## cubic Ir3Ta (Pm-3m, no. 221), (100) cleavage, Cu₃Au-type, interplanar spacing 1.95 Å at the cut, Ir/Ta mixed layer exposed on one fracture surface, Ir layer on the other
r2SCAN+rVV10 on r2SCAN geometries results
remark: not checked against measurements
relaxed work of separation (both faces together, in the 1×1 cell): 7.95 J/m²
rigid work of separation (both faces together, unrelaxed): 8.27 J/m²
peak traction (in rigid separation, estimated at r2SCAN's peak opening): 52.8 GPa

## Cu (Fm-3m), cleavage through a sheet of Li on Cu sites in the (100) plane, 3.92 Li per nm² or 1 per 4 primitive cells of the plane, neutral cell, cut between atomic planes 1.79 Å apart
RPBE on rescaled r2SCAN geometries results
remark: not checked against measurements
relaxed work of separation (both faces together): 2.25 J/m²

## cubic beryllium selenide (F-43m, no. 216), (110) cleavage, interlayer spacing 1.83 Å at the cut, mixed Be/Se termination on both faces
r2SCAN results
remark: not checked against measurements
relaxed work of separation (both faces together, in the 1×1 cell): 1.123 J/m²
rigid work of separation (both faces together, unrelaxed): 2.12 J/m²
peak traction (in rigid separation): 15.5 GPa
opening at the peak traction: 0.54 Å
rigid work of separation per broken bond: 1.25 eV

## cubic CuZn (Pm-3m, no. 221), (100) cleavage, cleaved between atomic layers 1.46 Å apart, one surface Zn-terminated and the other Cu-terminated
RPBE on rescaled r2SCAN geometries results
remark: not checked against measurements
relaxed work of separation (both faces together, in the 1×1 cell): 2.30 J/m²
rigid work of separation (both faces together, unrelaxed): 2.35 J/m²
peak traction (in rigid separation, estimated at r2SCAN's peak opening): 14.0 GPa